DFT results

Calculations on Y2AgTe in Cmcm with DFT-r2SCAN (remark: without scattering by electrons; metallic, and in good metals electrons carry most of the heat; the lattice part leaves out scattering by electrons, so may be too high) yield a κ_ph,a (300 K, r2SCAN BTE) of 4.44 W/mK, a κ_lat,b (300 K, BTE, r2SCAN) of 1.67 W/mK, a lattice contribution to the c-axis thermal conductivity at room temperature from Boltzmann transport theory at the r2SCAN level of 5.11 W/mK, a κ_L (avg., isotopically pure, 300 K, r2SCAN-BTE) of 3.77 W/mK and a highest principal lattice thermal conductivity (LTC) at room temperature from an r2SCAN phonon BTE calculation of 5.11 W/mK.
With DFT-PBEsol, we obtain for Nb3AlC2 in P63/mmc a computed energy gap of 0.00 eV.
With DFT-HSE06, we obtain for Hg2BeTe3 in Cc a computed energy gap of 1.17 eV.
Calculations on La3S4 in I-43d with linear response in r2SCAN yield an EPC constant λ calculated with r2SCAN of 1.61.